A palladium interstitial defect ($\mathrm{Pd_{i}}$) in ferroelectric orthorhombic HfO$_2$ was studied in r2SCAN meta-GGA, where its closest palladium–oxygen distance, charge state +4 equals 1.95 angstrom, its closest palladium–oxygen distance, charge state +2 equals 1.95 angstrom, its closest palladium–oxygen distance, charge state +1 equals 2.04 angstrom, its closest palladium–oxygen distance, charge state 0 equals 2.16 angstrom, its closest palladium–oxygen distance, charge state -2 equals 2.31 angstrom and its closest palladium–oxygen distance, charge state -3 equals 2.33 angstrom.

Within r2SCAN meta-GGA, a palladium-for-gallium substitution ($\mathrm{Pd_{Ga}}$) in beta-Ga$_2$O$_3$ (4i site, CN = 6 (O), mean d = 2.00 Å) (remark: this charge state isn't settled) is found to have a closest palladium–oxygen distance, charge state +1 of 1.99 angstrom, a Pd dopant offset from the lattice site at q = +1 of 0.08 angstrom, a closest palladium–oxygen distance, charge state 0 of 2.00 angstrom, a Pd dopant offset from the lattice site at q = 0 of 0.06 angstrom, a closest palladium–oxygen distance, charge state -1 of 2.13 angstrom and a Pd dopant offset from the lattice site at q = -1 of 0.03 angstrom.

Within DD-RSH-CAM, a palladium-for-tin substitution ($\mathrm{Pd_{Sn}}$) in tetragonal rutile SnO$_2$ is found to have a closest palladium–oxygen distance, charge state +2 of 1.93 angstrom, a Pd dopant offset from the lattice site at q = +2 of 0.10 angstrom, a closest palladium–oxygen distance, charge state +1 of 1.94 angstrom, a Pd dopant offset from the lattice site at q = +1 of 0.08 angstrom, a closest palladium–oxygen distance, charge state 0 of 2.00 angstrom and a Pd dopant offset from the lattice site at q = 0 of 0.00 angstrom.

Interstitial Pd in monoclinic ZrO2 in P21/c was studied in DD-RSH-CAM, where its closest palladium–oxygen distance, charge state +4 equals 1.95 angstrom, its closest palladium–oxygen distance, charge state +2 equals 1.97 angstrom, its closest palladium–oxygen distance, charge state +1 equals 2.10 angstrom and its closest palladium–oxygen distance, charge state 0 equals 2.08 angstrom.

Within HSE06 hybrid DFT, a palladium interstitial defect ($\mathrm{Pd_{i}}$) in rutile TiO$_2$ in No. 136 is found to have a closest palladium–oxygen distance, charge state +4 of 1.92 angstrom, a closest palladium–oxygen distance, charge state +3 of 1.92 angstrom, a closest palladium–oxygen distance, charge state +2 of 1.94 angstrom, a closest palladium–oxygen distance, charge state +1 of 2.00 angstrom and a closest palladium–oxygen distance, charge state 0 of 2.10 angstrom.

Within HSE06 hybrid DFT, a palladium interstitial defect ($\mathrm{Pd_{i}}$) in hexagonal La$_2$O$_3$ is found to have a closest palladium–oxygen distance, charge state +4 of 2.06 angstrom, a closest palladium–oxygen distance, charge state +2 of 2.04 angstrom, a closest palladium–oxygen distance, charge state +1 of 2.29 angstrom and a closest palladium–oxygen distance, charge state 0 of 2.09 angstrom.

A palladium-for-silicon substitution ($\mathrm{Pd_{Si}}$) in sinoite (Si$_2$ON$_2$) was studied in r2SCAN meta-GGA (remark: this charge state isn't settled), where its closest palladium–oxygen distance, charge state 0 equals 1.95 angstrom, its Pd dopant offset from the lattice site at q = 0 equals 0.37 angstrom, its closest palladium–nitrogen distance, charge state -2 equals 1.97 angstrom and its Pd dopant offset from the lattice site at q = -2 equals 0.57 angstrom.

A palladium-for-copper substitution ($\mathrm{Pd_{Cu}}$) in cubic Cu$_2$O in No. 224 was studied in HSE06 hybrid DFT, where its closest palladium–oxygen distance, charge state +1 equals 1.98 angstrom, its Pd dopant offset from the lattice site at q = +1 equals 0.00 angstrom, its closest palladium–oxygen distance, charge state 0 equals 2.03 angstrom, its Pd dopant offset from the lattice site at q = 0 equals 0.00 angstrom, its closest palladium–oxygen distance, charge state -1 equals 2.06 angstrom and its Pd dopant offset from the lattice site at q = -1 equals 0.01 angstrom.

Within r2SCAN meta-GGA, a palladium-for-aluminum substitution ($\mathrm{Pd_{Al}}$) in alpha-Al$_2$O$_3$ is found to have a closest palladium–oxygen distance, charge state -2 of 2.07 angstrom, a Pd dopant offset from the lattice site at q = -2 of 0.29 angstrom, a closest palladium–oxygen distance, charge state -3 of 2.08 angstrom and a Pd dopant offset from the lattice site at q = -3 of 0.95 angstrom.

Within DD-RSH-CAM, Pd on Si's site in alpha-quartz SiO2 in P3221 is found to have a closest palladium–oxygen distance, charge state +1 of 1.84 angstrom, a Pd dopant offset from the lattice site at q = +1 of 0.23 angstrom, a closest palladium–oxygen distance, charge state 0 of 1.83 angstrom, a Pd dopant offset from the lattice site at q = 0 of 0.20 angstrom, a closest palladium–oxygen distance, charge state -1 of 1.88 angstrom and a Pd dopant offset from the lattice site at q = -1 of 0.54 angstrom.